Calculated properties

Compound  Symmetry  System  Functional  Remark  Computed energy gap between occupied and unoccupied states [eV]
ordered CoGe₀.₃₇₅Si₀.₆₂₅  #146  -  rVV10  -  0.000
TaAs₂  #12  -  MS0  -  0.000
ZrTiSn2Se8  P3m1  Bi substituting for Sn (site 2 of 2), 1 in 6  r2SCAN+rVV10  -  0.000
AuSb₂S₂  -  Te_Sb (5-fold site) in a sheet, substitution level 1/8  HSE  doubtful  0.000
PbGe₂Br₆  #166  Geᵢ[0], cell size N_atoms = 36  GW (G₀W₀@PBEsol)  -  1.411
In2GaP2As  I-4m2  Sn substituting for Ga, 1 in 5  GGA-PBEsol  -  0.000
SrHfO₃  #63  Ir_Sr (4-fold site), substitution level 1/8  DFT-LDA  -  0.336
Y₂MnS₄  #36  V_S[0] (site 3 of 4), cell size N_atoms = 28  DFT-LDA  not the ground state  0.000